| formula | space group | case | method | electronic permittivity by independent particles | measured |
|---|---|---|---|---|---|
| monoclinic Eu2H3S3Cl | Pm | gap: HSE06, wavelength: 589, thickness: 500 | r2SCAN+rVV10 with independent particles and HSE06's gap | 3.90 | - |
| orthorhombic LaScSe3 | Pnma | gap: HSE06, wavelength: 589, thickness: 500 | r2SCAN+rVV10 with independent particles and HSE06's gap | 7.75 | - |
| TlPaS3 | Pm-3m | gap: HSE06, wavelength: 589, thickness: 500 | r2SCAN+rVV10 with independent particles and HSE06's gap | 7.80 | - |
| CdPt(BO3)2 | R-3 | gap: HSE06, wavelength: 589, thickness: 500 | r2SCAN+rVV10 with independent particles and HSE06's gap | 4.38 | - |
| orthorhombic LiTaMoO6 | P21212 | gap: HSE06, wavelength: 589, thickness: 500 | r2SCAN+rVV10 with independent particles and HSE06's gap | 4.66 | - |
| ilmenite-type CuVO3 | R-3 | gap: HSE06, wavelength: 589, thickness: 500 | r2SCAN with independent particles and HSE06's gap | 14.00 | - |
| orthorhombic Ba2SbCl | Pnma | gap: HSE06, wavelength: 589, thickness: 500 | r2SCAN+rVV10 with independent particles and HSE06's gap | 6.63 | - |
| rhombohedral Li6LuSb3 | R-3m | gap: HSE06, wavelength: 589, thickness: 500 | r2SCAN+rVV10 with independent particles and HSE06's gap | 11.15 | - |
| monoclinic ordered Ba0.5Sr0.5S2 | C2 | gap: HSE06, wavelength: 589, thickness: 500 | r2SCAN+rVV10 with independent particles and HSE06's gap | 4.84 | - |
| MgZnSi2P4 | Pc | gap: HSE06, wavelength: 589, thickness: 500 | r2SCAN with independent particles and HSE06's gap | 8.28 | - |
| PbZrO3 | R3c | gap: HSE06, wavelength: 589, thickness: 500 | r2SCAN+rVV10 with independent particles and HSE06's gap | 5.39 | PbZrO3 (Pbam): electronic permittivity 4.8 |
| scheelite-type potassium perrhenate | - | gap: HSE06, wavelength: 589, thickness: 500 | r2SCAN with independent particles and HSE06's gap | 3.35 | - |